Computed values

- Hf2PdPtSn2 in Pm: DFT-r2SCAN elastic constant (C46) 10.5 GPa
- BaAg(SeO4)2 in P-1: DFT-r2SCAN electron effective mass 18.00 m_e
- Rh2IrZn8 in Immm: DFT-r2SCAN states at the Fermi level 0.24 per eV per atom
- Sc3Ni3Zn in Cmcm: DFT-r2SCAN (remark: metallic, and in good metals electrons carry most of the heat) bulk over shear modulus 3.01, longitudinal sound speed 5.37 km/s, transverse sound speed 2.58 km/s, mean sound speed 2.90 km/s, Debye temperature 343 K, minimum lattice thermal conductivity 0.92 W/(m K)
- V3O5F3 in Cc: DFT-HSE06 computed band gap 2.21 eV
- PIO4 in C2/c: DFT-r2SCAN distance to the next valence band 0.12 eV
- CaUI6 in C2/c: r²SCAN+rVV10 formation energy -1.36 eV/atom
- BaSrAu3 in Cmcm: DFT-r2SCAN computed band gap 0.00 eV
- Zr2NbGa in P4/mmm: DFT-r2SCAN permittivity at 633 nm (ε1) 1.2, permittivity at 633 nm (ε2) 22
- LiCa2ReN4 in P21/m: DFT-r2SCAN elastic constant (C44) 45.5 GPa, elastic constant (C55) 66.9 GPa, elastic constant (C66) 7.6 GPa, elastic constant (C15) 0.6 GPa, elastic constant (C25) -3.5 GPa, elastic constant (C35) -9.2 GPa
- YSc4 in I4/mmm: DFT-r2SCAN magnetic moment 0.20 μB/atom
- Ca2InRuO6 in C2/m: DFT-r2SCAN shear modulus 63.6 GPa, Young's modulus 169 GPa, Poisson ratio 0.33, density 5.30 g/cm³, hydrostatic bulk modulus 163 GPa, universal anisotropy index 0.68